First-principles data

compound & space group & system & theory & remark & result \\
\hline
HBr adsorbed on Si-terminated hexagonal MoSi2(10-11) & - & - & RPBE//rev-vdW-DF2 & the same calculation in rev-vdW-DF2 missed its lab check & adsorption energy (negative values indicate binding) 0.04 eV \\
V_O with 2 added H near the a-SiO$_2$/a-InGaZnO$_4$ interface & - & a-SiO$_2$ side of interface 1, d = 0.3 Å & r²SCAN & one site in one model; shallow levels aren't counted; the passivant doesn't stay bonded at the defect; its depth differs with its charge & stable defect charge at E$_F$ − E$_V$ = 0, with E$_V$ that of a-InGaZnO$_4$ 4 e; stable charge state at the CBM of amorphous InGaZnO$_4$ 2 e \\
reaction NH3* → NH2* + H* on Ru(0001) precovered with 1.9 chd per nm² & - & 1.59 nm² cell, chd: 1,3-cyclohexadiene & rev-vdW-DF2 & - & breaking N-H bond distance at the TS 1.55 Å; imaginary frequency of the transition state (magnitude, rigid slab) 1124 cm^-1; net Bader charge of the adsorbate at the transition state -0.29 e; E$_{ZPE}$(TS) − E$_{ZPE}$(IS) -0.25 eV \\
reaction SnH$_2$F(g) → SnH$_2$(g) + F(g) & - & - & CCSD(T)//ωB97X-D3(BJ) & not checked against measurements & BDE(0 K) 3.85 eV \\
gaseous Ta(NEt2)⁺ & - & quartet, rearranged, cation of: (diethylamido)tantalum & ωB97X-D3(BJ) & a ground state's spin is unsure & distance between the tantalum and nitrogen atoms 1.872 Å \\
the reaction TiH(CH3)Cl2* + H* → Ti(CH3)Cl2* + H2* on Al-terminated γ-TiAl(110) & - & - & harmonic transition-state theory on r²SCAN+rVV10//rev-vdW-DF2 & the same calculation in rev-vdW-DF2 missed its lab check on barriers; the saddle is only one stage's, and another may be higher; DFT didn't follow the whole path; the slab's lower magnetic state isn't used & log10 of the forward rate constant in s⁻¹ at 200 °C, per site at unit coverages -3.4; log10 of the forward rate constant in s⁻¹ at 300 °C, per site at unit coverages -0.4; log10 of the forward rate constant in s⁻¹ at 400 °C, per site at unit coverages 1.7 \\
Ti(NMe2)4 adsorbed on bare Ir(111) & - & adsorbed without dissociation, 0.98/nm² & vdW-DF2 & the same calculation in r2SCAN+rVV10 missed its lab check & E$_{ads}$ (negative for stable adsorption) -1.54 eV \\
bare beta-Si$_3$N$_4$ (0001) & - & band of the antisymmetric Si-N stretch of N bonded to Hf and two Si (3 modes per cell) at the reacting site after the step HfCl4 → HfCl3* + Cl*, 1.5 nm² per periodic cell & rev-vdW-DF2 & the product may have lower forms & mean bond length ⟨r⟩ of the stretching bonds 1.732 Å \\
a-SiO$_2$ with an OH site density of 4.1 sites/nm² & - & reaction [C5H13O2Si]* + Ru(tmm)(CO)3 → [C5H13O2Si]Ru(tmm)(CO)2* + CO (Ru(tmm)(CO)3 = tricarbonyl(trimethylenemethane)ruthenium) at a full inhibitor layer of trimethoxy(propyl)silane (bound by Si(nPr)(OMe)3 + H* → SiC5H13O2* + CH4O; 2.8 per nm²), in-plane cell area 1.45 nm² & HSE06-D3(BJ)//r²SCAN+rVV10 & not checked against measurements; an unconfirmed saddle; one patch of a glass that a learned potential made; the slab has a lower form & transition-state energy relative to the separated reactants 1.36 eV; E$_a$ from the adsorbed state 1.81 eV \\
a-InGaZnO (In:Ga:Zn = 4:1:1) & - & In atom (bonded to 6 O; 3.89 Å from the defect) at interstitial H (charge -1; as a hydroxyl; nearest metals Zn at 2.5 Å, In at 2.8 Å, In at 2.8 Å, Ga at 3.0 Å and Ga at 3.1 Å) & r²SCAN & not checked against measurements; a learned potential made the glass; it may ionize in a larger cell; metals trap two of the electrons, and in HSE06 such forms are almost never as stable as charge +1; without the cell's charged background, about 0.2 eV higher per unit of positive charge; with the core hole its sign may differ & initial-state chemical shift of the In 1s binding energy from its mean in the defect-free film -0.18 eV; initial-state In 1s core-level shift (CLS) from the same atom's binding energy in the pristine structure -0.11 eV \\
amorphous In-Ga-O with In:Ga = 1:1 & - & O atom (bonded to 3 In and 1 Ga; 3.35 Å from the defect) at interstitial H (charge +1; as a hydroxyl; nearest metals Ga at 2.4 Å, In at 2.7 Å, Ga at 3.0 Å, Ga at 3.0 Å and In at 3.1 Å) & r²SCAN & such values missed their lab check; a learned potential made the glass & ¹⁷O quadrupole coupling C_Q (eQV_zz/h) -2.73 MHz; EFG asymmetry parameter η 0.87 \\
breakdown of COH already adsorbed on nickel (111) into OH* and adsorbed C & - & - & r²SCAN+rVV10//rev-vdW-DF2 & not checked against measurements & reaction energy at infinite separation of the adsorbed species 0.00 eV \\
single Na atom on freestanding 1H-MoS$_2$ monolayer with an S divacancy formed by removing the top and bottom S atoms of one column & - & - & RPBE on r²SCAN+rVV10 geometries & not checked against measurements & out-of-plane migration barrier through the layer from the landing site 6.52 eV \\
TiSi2 & Fddd & interstitial O, most stable site, O taken from H2O with release of H2 & r²SCAN+rVV10 on rescaled r²SCAN geometries & not checked against measurements & dissolution energy neglecting zero-point vibrations 1.35 eV; solution energy including r2SCAN zero-point energy 1.13 eV \\
H-covered 4H-SiC(0001) & - & neutral N atom on Si's site, 0.98 nm² cell & r²SCAN+rVV10 & - & mean length of the N atom's bonds to the host (in the top atomic layer, without that site's H) 1.59 Å \\
InGaZnO$_4$ (amorphous, low density, 4.75 g/cm³) & - & O atom (bonded to 1 In and 2 Zn; 3.71 Å from the defect) at interstitial H (charge -1; as a hydroxyl; nearest metals Zn at 2.5 Å, Zn at 2.5 Å, Zn at 3.2 Å, Ga at 3.6 Å and In at 3.6 Å) & r²SCAN & such values missed their lab check; a learned potential made the glass; metals trap two of the electrons, and in HSE06 such forms are almost never as stable as charge +1 & ¹⁷O quadrupole coupling C_Q (eQV_zz/h) 4.63 MHz; EFG asymmetry parameter η 0.89 \\